Q: What does PBEsol give for diffusion of the Si self-interstitial along the coincidence interface of B20 CoSi(001) with bcc Ta(110) (6:15 coincidence cell, rotation angle 1°, Ta strained by 2.7% and -3.2%) (remark: the same calculation in r2SCAN missed its lab check; an idealized interface; not relaxed in its magnetic state; the defect's lowest form includes an antisite, and might come apart; the interface was relaxed in a higher electronic state)?
A: The migration barrier along the easiest direction, referenced to bulk is 0.94 eV and the migration barrier in the easiest direction minus the bulk's, plus the segregation energy is -3.70 eV.

Q: What does PBEsol give for diffusion of the pair of substitutional Al and a vacancy on Ta sites along the (11-22) twin boundary in WC-type TaN (remark: not checked against measurements; not relaxed in its magnetic state)?
A: The migration barrier along the easiest direction, referenced to bulk is -1.13 eV and the migration barrier in the easiest direction minus the bulk's, plus the segregation energy is -3.69 eV.

Task: estimate the RPBE result for diffusion of the interstitial B along the Σ5 (210)[001] symmetric tilt grain boundary in fluorite NiSi2 (remark: not checked against measurements; a path might leave an antisite behind; some host atoms leave their sites in the lowest form).
Answer: migration barrier along the easiest direction, referenced to bulk 1.32 eV and migration barrier in the easiest direction minus the bulk's, plus the segregation energy -1.63 eV